First-principles data

formula & symmetry & system & theory & remark & result \\
\hline
Ag8CuSn2 intermetallic & C2/m, no. 12 & - & r2SCAN & - & density 9.861 g/cm³; mean distance to the nearest neighbour 2.872 Å; lattice constant a 14.84 Å; lattice constant b 4.162 Å; lattice constant c 6.624 Å; β of the conventional cell 106.6 ° \\
ordered NbWS0.5Te3.5 & P3m1, no. 156 & neutral interstitial Te (Te_i), periodic cell with 36 atoms & r²SCAN+SOC & doubtful: the cell, or its vacuum, may be too small for this result & density of states within about 0.4 eV of the Fermi level 0.427 states/eV per atom \\
HfMoGe & Pnma & - & BEEF-vdW & doubtful: it includes the strain energy of another functional's geometry & energy of formation -0.5 eV per atom \\
La6NiSn2 & Fm-3m & (111) surface, 11.7 Å film & r2SCAN & - & mean distance to the nearest neighbour 2.868 Å; distance between the film's outermost nuclei 8.922 Å; shortest distance between two atoms 2.631 Å \\